CCSD(T)//PBE0-D3(BJ) run on gas-phase reaction SbH2I → SbH2 + I finished: DH_298 (bond dissociation enthalpy) = 202.8 kJ/mol
transition-state theory on HSE06-D3(BJ)//r2SCAN+rVV10 with a ωB97M-V cluster correction run on (2×1)-reconstructed Si(100) carrying one H on every dimer atom, etch step (*Si)SiH3 + *Si-H → *Si-*Si + SiH4(g), where the two that stay were already bonded before the step (SiH4 leaving, with a neighbour's H; once the site has reacted with 2 H2), 1.18 nm^2 surface supercell (remark: r2SCAN+rVV10 missed its lab check on barriers; a lower path may exist) finished: log10 of the rate constant of the barrier-crossing step at 25 °C, with k in s⁻¹ = -21.7, log10 of the rate constant of the barrier-crossing step at 250 °C, with k in s⁻¹ = -6.6, log10 of the rate constant of the barrier-crossing step at 600 °C, with k in s⁻¹ = 1.4
ωB97M-V without VV10//ωB97X-D3(BJ) run on gaseous InMe2(OH2), name: aquadimethylindium finished: dipole moment = 2.53 D
rev-vdW-DF2//r2SCAN+rVV10 run on initially bare ZrO₂(1̄11) (monoclinic phase), 1.5 O/nm² exchanged, 2 Cl in for every O out, removal of one surface atom as ZrCl4(g), 1.33 nm^2 surface supercell (remark: not checked against measurements; an upper bound) finished: removal energy of the most easily removed site found, with surface species providing any ligands = 7.69 eV
rev-vdW-DF2 run on CH₃C(CH₂)(CH₃)N adsorbed on the N-terminated (101̄1) surface of ε-TaN finished: d_min(C–Ta), adsorbate C to surface Ta = 2.25 Å, d_min(N–Ta), adsorbate N to surface Ta = 2.17 Å, d_max(C-C) within the adsorbate = 1.57 Å, carbon–nitrogen bond length in the adsorbate = 1.52 Å
B2GP-PLYP-D3(BJ)//ωB97X-D3(BJ) run on dissociation of TaH₂F into TaHF and H in the gas phase (remark: not checked against measurements; a ground state's spin is unsure) finished: bond dissociation energy at 0 K = 3.28 eV
HSE06 at r2SCAN's lattice run on α-quartz silica [P3₂21], Li interstitial defect next to C on the Si site, charge 0, C1 symmetry, local vibrational mode: the 3rd highest of 3, in a phonon gap (remark: its lab check passed, but had no case like this; may lie within the host's longitudinal optical band) finished: harmonic wavenumber = 898 cm-1
r2SCAN+rVV10 run on initially bare Ir(111), after adsorbing 7.9 N per nm², 0.76 nm² cell (remark: from a provisional projection) finished: pre-modification mean ICOHP of the Ir-Ir back bonds that survive, at surface Ir that becomes bonded to 1 added N = -1.53 eV, ICOHP_avg,after of retained Ir–Ir back bonds for surface Ir coordinated by 1 added N = -1.34 eV
DD-RSH-CAM run on monoclinic GaAl₇N₈ [Cm], C on the Ga site, alloy with ordered site occupancies (remark: this method missed its lab check) finished: maximum stable charge state = 1 e, lower limit of the stable charge states = -1 e
r2SCAN with HSE06 band edges run on GaN (gallium nitride), Zn on the Ga site, μi = μi(pure element) for every species (remark: not checked against measurements) finished: defect formation enthalpy with the Fermi energy at midgap = 1.80 eV, thermodynamically stable charge state at EF = E_VBM + Eg/2 = -1 e
LAK + Boltzmann transport with a constant mean free path run on tetragonal SrPd₂P₂ [I4/mmm], r2SCAN-relaxed structure (remark: not checked against measurements) finished: transverse orbital magnetoresistance ratio averaged over three axes for field times mean free path of 100 T nm = 0.25 %, transverse orbital magnetoresistance ratio averaged over three axes for field times mean free path of 1000 T nm = 13 %, orbital magnetoresistance with field parallel to current (average of three axes, B times mean free path = 100 T nm) = 0.19 %, orbital magnetoresistance with field parallel to current (average of three axes, B times mean free path = 1000 T nm) = 11 %
PBE0-D3(BJ)//ωB97X-D3(BJ) run on the gas-phase dissociation InMe2(NHMe) → InMe(NHMe) + CH3 (remark: not checked against measurements) finished: bond dissociation energy at 0 K = 2.62 eV
DFT (r2SCAN) run on bixbyite indium oxide [Ia3̄], N on the O site next to Al on the In site, charge +1, on the In site with 6 O at 2.13 to 2.23 Å, atom: O with 1 N at 1.60 Å, 1 Al at 2.01 Å and 2 In at 2.38 to 2.40 Å, 1.6 Å from the defect finished: ground-state partial charge on oxygen from Bader analysis = -1.00 e, change in O Bader charge relative to the perfect crystal = 0.29 e
LC-ωPBE-D3(BJ)/SMD//B3LYP-D4 run on B-O bond breaking by aqueous H₂SO₄ etchant in a B(OH)₂-OSi(OH)₃ cluster model of BSG (borosilicate glass), associative mechanism, 3 additional explicit waters, preformed etchant complex at 1 mol/L (remark: this method missed its lab check) finished: Gibbs free energy of the reactant complex relative to the separated reactants at 25 °C = 20.9 kJ/mol, Gibbs energy change at 25 °C on going from the separated reactants to transition state 1 (B-O formation accompanied by 2 H transfers) = 58.6 kJ/mol, Gibbs free energy of the first intermediate (adduct) relative to the separated reactants at 25 °C = 30.6 kJ/mol, Gibbs energy ΔG at 25 °C of transition state 2 (2 hydrogen transfers) referenced to infinitely separated reactants = 44.9 kJ/mol, G_rel of intermediate 2 (adduct, 25 °C, reference: reactants at infinite separation) = 44.6 kJ/mol, ΔG(TS3, B–O cleavage) vs. separated reactants at 25 °C = 61.9 kJ/mol
hybrid DFT (HSE06) run on 3R-indium monoselenide, W interstitial defect (remark: a lower state may be missing; spin-orbit coupling matters here, and is left out; less sure for a partly filled d or f shell; this method missed its lab check) finished: transition level (+3/0) above Ev = 0.68 eV, transition level (+3/0) below Ec = 0.47 eV
ωB97M-V/C-PCM//B3LYP-D4 run on hydrolysis of the Si–H bond of SiH₂F-H in water, associative pathway in pure water, 3 extra explicit H2O (remark: this method missed its lab check) finished: Gibbs energy of activation at 25 °C taken as the largest increase from the reactants or any preceding minimum = 78.8 kJ/mol, log10(k_Eyring/s⁻¹) per bond at 25 °C in pure water = -1.0
DFT (LDA) run on wurtzite AlN with Mg on 16.7% of the cation sites and Hf on 16.7% of the cation sites, stress-free, one quasi-random Al32Mg8Hf8N48 cell finished: static dielectric constant perpendicular to c at fixed strain = 9.29, c-axis static dielectric constant, strain-clamped = 12.61
r2SCAN+rVV10 run on single Y atom on freestanding h-BN monolayer with a 21.8° tilt grain boundary of pentagon-heptagon (5-7) pairs containing B-B bonds, at its adsorption site for approach from above (remark: this method missed its lab check) finished: signed height from the midplane of the layer, positive above = 1.89 Å
HSE06 on r2SCAN geometries run on amorphous In-Ga-Zn oxide (In:Ga:Zn = 1:2:1), Ga atom (bonded to 4 O and 1 H; to 4 O without the defect; 2.06 Å from the defect) at an O vacancy holding two H (charge +2; as one H on metal and a hydroxyl; the missing O was bonded to 2 In, 1 Ga and 1 Zn; nearest metals Zn at 2.0 Å, Ga at 2.1 Å, In at 2.5 Å, In at 2.9 Å and Ga at 3.2 Å) (remark: such values missed their lab check; a learned potential made the glass) finished: ⁷¹Ga quadrupole coupling constant (C_Q) = -14.8 MHz
r2SCAN+rVV10 run on short-circuited Mo(110)/Hf₀.₅Zr₀.₅O₂(001)/Mo(110) capacitor with a polar Pca2_1 film, 8 cation planes thick, ordered alloy, bcc Mo strained to fit the film, abrupt single-domain model, polarization counted from cubic fluorite, with Ta in place of all the outermost cations and 1/2 O added for each outermost cation at its top interface, polarized toward the top interface (remark: not checked against measurements) finished: out-of-plane electric field E_film (negative if opposed to the polarization P) = -2.3 MV/cm
RPBE//r2SCAN+rVV10 run on Cu(111) with an adatom, reaction CuBr(PMe3)* → CuBr(PMe3)(g) at the added Cu atom (originally bonded to 3 Cu), 1.37 nm² cell (remark: not checked against measurements) finished: E_des(etch product) = 0.48 eV
CCSD(T)//ωB97X-D3(BJ) run on dissociative ionization of gaseous HfCl₃Br into HfCl₂Br + Cl⁺ + 2 e⁻ by electron impact (remark: not checked against measurements) finished: Eth (thermochemical, 0 K) = 18.09 eV
HSE06 (relaxed in HSE06) run on amorphous indium gallium zinc oxide (In:Ga:Zn = 1:3:2 in atomic ratio) with interstitial fluorine, site where it relaxes to a fluoride ion in the -1 charge state, F coordinated to Ga (2.04 Å) and In (2.24 Å), Fermi level at the CBM, relative to ½F₂ (remark: a learned potential made the glass; not checked against measurements; one site in one model) finished: defect formation energy, q = -1 = -3.59 eV
DFT (r2SCAN) run on IrAl [Pm-3m], free-standing 0.64 nm thick (110) film, 3 atomic layers, with 7.9 H atoms/nm² adsorbed in an ordered layer on the top face (remark: not checked against measurements) finished: adsorption energy per H atom relative to ½ H₂ (negative = bound, no ZPE) = -0.67 eV